Calculated properties

Crystal	System	Theory	Remark	Result
aqueous cleavage of the Sn-O bond of Sn(OH)3-OZn(OH)(H2O)2 (a cluster model of an oxide of In, Ga, Zn or Sn, such as IGZO or ITO) by H2O2 (keeping its O-O bond)	microsolvated by 3 extra waters, 1 mol/L etchant, metal binds the entering ligand first	ωB97M-V/SMD//B3LYP-D4	this method missed its lab check; includes the metal's uptake of water; the metal may hold too few waters; forms with a further bridge, which can be much lower, were left out	G(reactant complex) − G(separated reactants) at 25 °C -103.0 kJ/mol; Gibbs free energy of the first transition state (Sn-O bond formation) relative to the separated reactants at 25 °C -60.6 kJ/mol; ΔG for forming the first intermediate, with the bond unbroken and a new non-water ligand on the metal, from the separate reactants at 25 °C -83.8 kJ/mol; ΔG(TS2, 2 H transfers) vs. separated reactants at 25 °C -68.6 kJ/mol; Gibbs free energy of the second intermediate (bond intact, new non-water ligand on the metal) relative to the separated reactants at 25 °C -103.1 kJ/mol; ΔG‡ for Sn-O bond cleavage via TS3 measured from the separated reactants at 25 °C -51.8 kJ/mol
aqueous acid attack by H3O⁺ on cluster-modeled SiO2 (Si(OH)3-OSi(OH)2F) with hydrolytic Si-O bond rupture	associative pathway, 3 additional explicit waters, etchant concentration 1 mol/L	PBE0-D3(BJ)/SMD//B3LYP-D4	this method missed its lab check; probably too high, as the hydronium must stay beside the bond	G(reactant complex) − G(separated reactants) at 25 °C 25.2 kJ/mol; ΔG‡(TS1) vs. separated reactants (Si–O formation + H transfer, 25 °C) 65.2 kJ/mol; Gibbs free energy of the first intermediate (adduct) relative to the separated reactants at 25 °C 59.3 kJ/mol; ΔG(TS2, 2 H transfers) vs. separated reactants at 25 °C 86.7 kJ/mol; ΔG of the second intermediate vs. separated reactants (adduct, 25 °C) 87.5 kJ/mol; G(product complex) − G(separated reactants) at 25 °C 43.5 kJ/mol
aqueous acid attack by H3O⁺ on cluster-modeled GaN (GaCl2(H2O)-NHGa(OH)2(H2O)) with hydrolytic Ga-N bond rupture	microsolvated by 3 additional H2O, c(etchant) = 1 mol/L, bond hydrolysis	ωB97M-V/C-PCM//B3LYP-D4	this method missed its lab check; includes the metal's uptake of water; the metal may hold too few waters; forms with a further bridge, which can be much lower, were left out	G(reactant complex) − G(separated reactants) at 25 °C -18.9 kJ/mol; Gibbs free energy of activation for Ga–N bond cleavage at 25 °C relative to the separated reactants 50.6 kJ/mol; G(product complex) − G(separated reactants) at 25 °C -45.1 kJ/mol
aqueous cleavage of the Sn-O bond of Sn(CH3)(OH)2-OSn(OH)2CH3 (a cluster model of a tin-oxo resist) by HF with H3O⁺	with 3 extra waters treated explicitly, 1 mol L⁻¹ preassembled etchant, metal first coordinates the incoming group	ωB97M-V/C-PCM//B3LYP-D4	this method missed its lab check; includes the metal's uptake of water; the metal may hold too few waters; forms with a further bridge, which can be much lower, were left out	G(reactant complex) − G(separated reactants) at 25 °C -77.2 kJ/mol; Gibbs free energy change from the separated reactants to the bond-intact intermediate bearing a new non-water ligand on the metal center at 25 °C -117.5 kJ/mol; ΔG(separated reactants → TS2) for Sn–O bond cleavage with transfer of hydrogen at 25 °C -80.9 kJ/mol; G(product complex) − G(separated reactants) at 25 °C -98.7 kJ/mol
the aqueous cleavage of the In-O bond of In(OH)2(H2O)-OIn(OH)2(H2O) (a cluster model of In2O3) by oxalic acid	3 further explicit waters, etchant at 1 mol/L, a path on which the metal first binds the new group	r²SCAN-D4/SMD//B3LYP-D4	this method missed its lab check; includes the metal's uptake of water; the metal may hold too few waters; forms with a further bridge, which can be much lower, were left out	G(reactant complex) − G(separated reactants) at 25 °C -121.6 kJ/mol; Gibbs free energy of the first transition state (In-O bond formation) relative to the separated reactants at 25 °C -98.4 kJ/mol; Gibbs free energy of TS2 (In–O bond formation) relative to the separated reactants at 25 °C -113.2 kJ/mol
the aqueous cleavage of the Si-N bond of SiCl(OH)2-NHSiH3 (a cluster model of nitride with leftover Cl) by F⁻ with NH4⁺	3 further explicit waters, etchant at 1 mol/L, its parts already together, associative path	PBE0-D3(BJ)/SMD//B3LYP-D4	this method missed its lab check	G(reactant complex) − G(separated reactants) at 25 °C 1.7 kJ/mol; Gibbs free energy of the first transition state (Si-F bond formation) relative to the separated reactants at 25 °C 33.2 kJ/mol; Gibbs free energy of the first intermediate (adduct) relative to the separated reactants at 25 °C -8.9 kJ/mol; Gibbs free energy change from the isolated reactants to the second transition state (hydrogen transfer) at 25 °C 46.8 kJ/mol; ΔG of the second intermediate vs. separated reactants (adduct, 25 °C) 14.1 kJ/mol; Gibbs free energy of TS3 (H transfer) relative to the separated reactants at 25 °C 18.2 kJ/mol
the aqueous cleavage of the Si-As bond of SiH2(OH)-AsH2 (a cluster model of arsenic-doped silicon) by water (helped by H3PO4)	3 further explicit waters, etchant at 1 mol/L, direct path with no adduct	PBE0-D3(BJ)/SMD//B3LYP-D4	this method missed its lab check	G(reactant complex) − G(separated reactants) at 25 °C 12.9 kJ/mol; Gibbs free energy of the first transition state (H transfer) relative to the separated reactants at 25 °C 66.6 kJ/mol; free energy ΔG_int at 25 °C of the reaction intermediate prior to bond scission relative to the free reactants 64.7 kJ/mol; Gibbs energy of the second transition state relative to the separated reactants (Si-O forms, Si-As breaks and H transfer, 25 °C) 69.0 kJ/mol; G(product complex) − G(separated reactants) at 25 °C -38.4 kJ/mol
the aqueous cleavage of the Al-As bond of AlCl2(H2O)-AsH2 (a cluster model of AlAs) by OH⁻	3 further explicit waters, etchant at 1 mol/L, hydrolysis	ωB97M-V/C-PCM//B3LYP-D4	this method missed its lab check; includes the metal's uptake of water; the metal may hold too few waters	G(reactant complex) − G(separated reactants) at 25 °C -98.4 kJ/mol; ΔG(TS1) relative to the separated reactants, Al-As bond breaking, 25 °C -69.3 kJ/mol; ΔG(INT) relative to reactants at infinite separation, bond broken, no new group other than water on the metal, 25 °C -91.8 kJ/mol; G(product complex) − G(separated reactants) at 25 °C -170.3 kJ/mol
the aqueous cleavage of the Si-Si bond of SiH3-SiH3 (a cluster model of silicon) by OH⁻	1 further explicit water, etchant at 1 mol/L, associative path	ωB97M-V/C-PCM//B3LYP-D4	this method missed its lab check; with so few waters the separated reactants lie too high, so the etchant seems too reactive	G(reactant complex) − G(separated reactants) at 25 °C 30.5 kJ/mol; Gibbs free energy of the first transition state (Si-O bond formation) relative to the separated reactants at 25 °C 25.6 kJ/mol; Gibbs free energy of the first intermediate (adduct) relative to the separated reactants at 25 °C -8.7 kJ/mol; ΔG‡ of TS2 (Si–Si scission, 25 °C) measured from the separated reactants -2.0 kJ/mol; ΔG of the second intermediate vs. separated reactants (bond broken, new group bound to the center, 25 °C) -30.8 kJ/mol; Gibbs free energy of TS3 (H transfer) relative to the separated reactants at 25 °C -25.0 kJ/mol
Ge-Ge bond oxidation of Ge(OH)3-GeH3 (germanium cluster model) by H2O2 with HF in aqueous solution	3 extra explicit H2O, preassociated etchant at 1 mol/L, multistep oxidation	ωB97M-V/C-PCM//B3LYP-D4	this method missed its lab check	G(reactant complex) − G(separated reactants) at 25 °C 14.5 kJ/mol; ΔG_TS1 relative to infinitely separated reactants (Ge-O made, Ge-Ge broken, 2 H transferred), 25 °C 75.2 kJ/mol; G_rel of the intermediate (bond cleaved without replacement, T = 25 °C, isolated reactants as zero) 37.7 kJ/mol; Gibbs energy of the second transition state relative to the separated reactants (Ge-O forms, O-O breaks and 3 H transfers, 25 °C) 114.1 kJ/mol; G(product complex) − G(separated reactants) at 25 °C -362.4 kJ/mol
the aqueous cleavage of the Ge-O bond of Ge(GeH3)2(OH)-OGeH3 (a cluster model of germanium's native oxide) by H2O2 (keeping its O-O bond)	3 further explicit waters, etchant at 1 mol/L, associative path	ωB97M-V/C-PCM//B3LYP-D4	this method missed its lab check	G(reactant complex) − G(separated reactants) at 25 °C 23.8 kJ/mol; Gibbs free energy of the first intermediate (adduct) relative to the separated reactants at 25 °C 96.0 kJ/mol; ΔG of the second intermediate vs. separated reactants (adduct, 25 °C) 75.3 kJ/mol; G_rel of TS3 (breaking Ge···O bond, 2 H transfers, zero at separated reactants, 25 °C) 83.4 kJ/mol; G(product complex) − G(separated reactants) at 25 °C 23.8 kJ/mol
H3PO4-mediated Ta–O bond scission in the Ta2O5 model cluster TaO(OH)2-OTaO(OH)2 in water	etchant at 1 mol/L, no additional explicit waters, path with prior binding of the new group to the metal	PBE0-D3(BJ)/SMD//B3LYP-D4	this method missed its lab check; includes the metal's uptake of water; the metal may hold too few waters; forms with a further bridge, which can be much lower, were left out	G(reactant complex) − G(separated reactants) at 25 °C -24.4 kJ/mol; Gibbs free energy of the first transition state (Ta-O bond formation) relative to the separated reactants at 25 °C -17.7 kJ/mol; ΔG for forming the first intermediate, with the bond unbroken and a new non-water ligand on the metal, from the separate reactants at 25 °C -57.2 kJ/mol; Gibbs free energy of TS2 (Ta–O bond formation) relative to the separated reactants at 25 °C -40.1 kJ/mol; Gibbs free energy of the second intermediate (bond intact, new non-water ligand on the metal) relative to the separated reactants at 25 °C -74.8 kJ/mol; ΔG‡ for Ta-O bond cleavage via TS3 measured from the separated reactants at 25 °C -13.3 kJ/mol
reaction in which H2SO5 in water oxidizes the silicon–germanium bond of the SiGe model cluster Si(GeH3)3-GeH3	microsolvated by 3 additional waters, 1 M etchant with its components preassociated, oxidation in a single step	ωB97M-V/SMD//B3LYP-D4	this method missed its lab check	G(reactant complex) − G(separated reactants) at 25 °C 31.4 kJ/mol; G(product complex) − G(separated reactants) at 25 °C -390.4 kJ/mol
aqueous acid attack by H3O⁺ on cluster-modeled SiO2 (SiF3-OSiH3) with hydrolytic Si-O bond rupture	associative pathway, 2 additional explicit waters, etchant concentration 1 mol/L	DLPNO-CCSD(T)/CBS//B3LYP-D4 plus ωB97M-V/SMD solvation	this method missed its lab check; probably too high, as the hydronium must stay beside the bond	G(reactant complex) − G(separated reactants) at 25 °C 33.3 kJ/mol; Gibbs free energy of the first intermediate (adduct) relative to the separated reactants at 25 °C 63.0 kJ/mol; ΔG(TS2, 2 H transfers) vs. separated reactants at 25 °C 79.6 kJ/mol; ΔG of the second intermediate vs. separated reactants (adduct, 25 °C) 70.0 kJ/mol; G(product complex) − G(separated reactants) at 25 °C 50.4 kJ/mol
Ge–Si bond cleavage in GeH2(OH)-SiH3 (SiGe cluster model) by OH⁻ and N(CH3)4⁺ in aqueous solution	microsolvated by 3 additional H2O, c(preassociated etchant) = 1 mol/L, associative path	r²SCAN-D4/SMD//B3LYP-D4	this method missed its lab check	G(reactant complex) − G(separated reactants) at 25 °C -0.8 kJ/mol; ΔG‡(TS1) vs. separated reactants (Ge–O formation + H transfer, 25 °C) 27.9 kJ/mol; Gibbs free energy of the first intermediate (adduct) relative to the separated reactants at 25 °C 26.8 kJ/mol; Gibbs free energy change ΔG on going from the separated reactants to the second TS (Ge–Si scission) at 25 °C 90.5 kJ/mol; ΔG of the second intermediate vs. separated reactants (bond broken, new group bound to the center, 25 °C) 66.5 kJ/mol; Gibbs free energy of TS3 (H transfer) relative to the separated reactants at 25 °C 68.2 kJ/mol
HF-mediated Si–N bond scission in the SiCN model cluster SiF3-NHSi(CH3)3 in water	associative pathway, 3 additional explicit waters, etchant concentration 1 mol/L	PBE0-D3(BJ)/SMD//B3LYP-D4	this method missed its lab check	G(reactant complex) − G(separated reactants) at 25 °C 28.0 kJ/mol; free energy of activation from the separated reactants to the first transition state at 25 °C (Si–F bond formation with 2 hydrogen transfers) 35.8 kJ/mol; Gibbs free energy of the first intermediate (adduct) relative to the separated reactants at 25 °C 9.4 kJ/mol; ΔG of the second intermediate vs. separated reactants (adduct, 25 °C) -22.5 kJ/mol; ΔG‡ for Si-O bond formation via TS3 measured from the separated reactants at 25 °C -7.3 kJ/mol; G_rel of the 3rd intermediate (adduct, T = 25 °C, zero at isolated reactants) -43.8 kJ/mol